Simulation summary

crystal, symmetry, theory, result
PdCl2, C2/m, HSE06, calculated min. direct gap 2.76 eV
VCrF4, C2/m, r2SCAN, calculated min. direct gap 1.49 eV
SiPN3, P2_1, HSE06, calculated min. direct gap 5.88 eV
NiTlCl3, P6_3/mmc, HSE06, calculated min. direct gap 4.21 eV
ZrY2CaO6, R3, PBEsol, calculated min. direct gap 4.84 eV
Ba4S3Cl2, Cmcm, HSE06, calculated min. direct gap 3.25 eV
SnCu2SiS4, P3_121, HSE06, calculated min. direct gap 2.58 eV; calculated band-gap energy (incl. SOC) 2.13 eV
PZT 50/50, I4mm, r2SCANh, calculated min. direct gap 3.86 eV; mass density 8.00 g/cm3; signed distance to the hull of all other phases (positive above) 35 meV per atom
LiFe(CO3)2, R-3, r2SCAN, calculated min. direct gap 1.66 eV
K2UO4, I4/mmm, HSE06, calculated min. direct gap 4.10 eV
silver hexachlororhenate, R-3, HSE06, calculated min. direct gap 2.68 eV
VCrO2F, Cc, HSE06, calculated min. direct gap 0.61 eV